DFT results

Formula	Case	Theory	Remark	Result
reaction Rh(hfac)(CO)2* → Rh(CO)2* + hfac* on Rh(111) precovered with 23.5 B per nm²	1.57 nm² cell, hfac: hexafluoroacetylacetonate	r²SCAN+rVV10//rev-vdW-DF2	the same calculation in rev-vdW-DF2 missed its lab check on clean surfaces' barriers; the surface itself rearranges; the layer has a lower arrangement that the search missed; the saddle has no imaginary mode on a rigid slab; the search may have missed a lower arrangement of the layer; DFT didn't follow the whole path; an earlier saddle may be higher; the slab's lower magnetic state isn't used	reaction barrier measured from the adsorbed reactant 0.48 eV
the reaction HCOOH* → HCOO* + H* on Ru(0001) precovered with 1.3 cod per nm²	1.59 nm² cell, cod: 1,5-cyclooctadiene	r²SCAN+rVV10//rev-vdW-DF2	the same calculation in rev-vdW-DF2 missed its lab check on clean surfaces' barriers	reaction barrier measured from the adsorbed reactant 0.20 eV; reverse barrier referenced to the products adsorbed separately 1.53 eV
formation of CH$_{2}$* and O* from HCHO* on the Ir(111) slab with Cp preadsorbed at a surface density of 1.9 nm⁻²	1.61 nm² of surface per periodic cell	RPBE//rev-vdW-DF2	the layer has a lower arrangement that the search missed	reaction barrier measured from the adsorbed reactant 0.99 eV
the reaction CHC* → C2* + H* on Al/Ru-terminated RuAl(110)	-	RPBE//rev-vdW-DF2	-	reaction barrier measured from the adsorbed reactant 1.21 eV